Q: What does rMS-RPBEl give for La3Ru2Sn7 (P2/m)?
A: The density of states N(E) averaged over approximately EF ± 0.4 eV is 0.618 states/eV per atom.

Task: estimate the r2SCAN+rVV10 result for a neutral N interstitial in V2Pd (P4/nmm) (24-atom cell).
Answer: density of states N(E) averaged over approximately EF ± 0.4 eV 0.779 states/eV per atom

Q: What does BLYP give for Hf2RuSi2 (P4/mbm)?
A: The density of states N(E) averaged over approximately EF ± 0.4 eV is 0.408 states/eV per atom.

Task: estimate the r2SCAN result for Mg2IrZn2 (C2/c).
Answer: density of states N(E) averaged over approximately EF ± 0.4 eV 0.323 states/eV per atom